First-principles data

| formula | method | remark | result |
|---|---|---|---|
| FCC Ir symmetric tilt GB (Σ11, GB plane (332), rotation axis [1-10]) | r2SCAN meta-GGA | - | radius of the largest empty sphere, measured to the nearest atom center 2.18 angstrom |
| 35° asymmetric boundary in hcp ruthenium where an (7 -9 2 13) plane meets an (-5 -1 6 17) plane | r2SCAN meta-GGA | - | largest void radius, taken to atomic centers with no atomic radius subtracted 2.13 angstrom |
| Σ43 (335)[1-10] symmetric tilt grain boundary in rock-salt TiC | r2SCAN meta-GGA | - | radius of the largest empty sphere, measured to the nearest atom center 2.01 angstrom |
| the Σ33 (118)[1-10] symmetric tilt grain boundary in bcc Ta | r2SCAN meta-GGA | - | radius of the largest empty sphere, measured to the nearest atom center 2.07 angstrom |
| (-111) twin boundary of monoclinic HfO2 | r2SCAN meta-GGA | - | radius of the largest empty sphere, measured to the nearest atom center 2.10 angstrom |
| Σ11 [1-10] (441)_1/(-2-25)_2 asymmetric tilt boundary in an fcc Au bicrystal | r2SCAN meta-GGA | a lower structure may exist; may depend on the cell's size | radius of the largest empty sphere, measured to the nearest atom center 2.34 angstrom |
| the Σ99 (771)[1-10] symmetric tilt grain boundary in rock-salt TiN | r2SCAN meta-GGA | a lower structure may exist | radius of the largest empty sphere, measured to the nearest atom center 2.09 angstrom |
| asymmetric 35.4° grain boundary (1 -4 1)/(-11 -4 5) (Σ27) in bcc Nb | r2SCAN meta-GGA | may depend on the cell's size | largest void radius, taken to atomic centers with no atomic radius subtracted 2.22 angstrom |
| Σ = 5 (670)/(9-20) asymmetrical tilt boundary about [001] in face-centred cubic Al | r2SCAN meta-GGA | - | radius of the largest empty sphere, measured to the nearest atom center 2.32 angstrom |
| the Σ27 (115)[1-10] symmetric tilt grain boundary in bcc Mo | r2SCAN meta-GGA | - | radius of the largest empty sphere, measured to the nearest atom center 2.25 angstrom |
| the asymmetric 45.0° grain boundary (4 -4 1)/(-1 -14 10) (Σ99) in fluorite CoSi2 | r2SCAN meta-GGA | - | largest void radius, taken to atomic centers with no atomic radius subtracted 2.39 angstrom |
| the Σ13 (31-40)[0001] symmetric tilt grain boundary in hcp Os | r2SCAN meta-GGA | - | radius of the largest empty sphere, measured to the nearest atom center 2.05 angstrom |
| the asymmetric 22.6° grain boundary (13 -11 3)/(7 13 -9) (Σ13) in fcc Cu | r2SCAN meta-GGA | - | largest void radius, taken to atomic centers with no atomic radius subtracted 1.98 angstrom |
| Σ = 3 (55-1)/(117) asymmetrical tilt boundary about [1-10] in germanium with the diamond cubic structure | r2SCAN meta-GGA | may depend on the cell's size | radius of the largest empty sphere, measured to the nearest atom center 3.06 angstrom |
| Σ3 (112)[1-10] symmetric tilt grain boundary in bcc Fe | r2SCAN meta-GGA | r2SCAN probably overstates its magnetism | radius of the largest empty sphere, measured to the nearest atom center 1.66 angstrom |
| the (20-25) twin boundary in WC-type MoP | r2SCAN meta-GGA | a lower structure may exist; may depend on the cell's size | radius of the largest empty sphere, measured to the nearest atom center 2.24 angstrom |
| Σ3 [1-10](111) symmetric tilt grain boundary in fcc Ag | r2SCAN meta-GGA | - | radius of the largest empty sphere, measured to the nearest atom center 2.05 angstrom |
| Σ41 (540)[001] symmetric tilt grain boundary in CsCl-type RuAl | r2SCAN meta-GGA | a lower structure may exist; may depend on the cell's size | radius of the largest empty sphere, measured to the nearest atom center 2.27 angstrom |
| (31-41) boundary between twin-related grains of WC in the WC crystal structure | r2SCAN meta-GGA | - | radius of the largest empty sphere, measured to the nearest atom center 2.02 angstrom |
| Σ5 (001) twist grain boundary in L12 Al3Sc | r2SCAN meta-GGA | - | radius of the largest empty sphere, measured to the nearest atom center 2.21 angstrom |
| TiO2 (rutile) (301)[010] STGB | r2SCAN meta-GGA | may depend on the cell's size | radius of the largest empty sphere, measured to the nearest atom center 2.01 angstrom |
| Σ7 (21-30) twin boundary in WC-type TaN | r2SCAN meta-GGA | a lower structure may exist | radius of the largest empty sphere, measured to the nearest atom center 2.34 angstrom |
| Σ49 (9-14)[11-2] symmetric tilt grain boundary in fcc Rh | r2SCAN meta-GGA | - | radius of the largest empty sphere, measured to the nearest atom center 2.24 angstrom |
| the Σ3 (77-2)/(1 1 10)[1-10] asymmetric tilt grain boundary in bcc W | r2SCAN meta-GGA | - | radius of the largest empty sphere, measured to the nearest atom center 2.16 angstrom |